First-principles data

tellurantimony (antimony telluride), Cd_Sb
functional: r²SCAN+rVV10
cadmium Bader net charge at a total defect charge of -1: 0.62 e

cubic boron arsenide, Cd_B
functional: r²SCAN
remark: this charge state isn't settled
cadmium Bader net charge at a total defect charge of +1: 0.35 e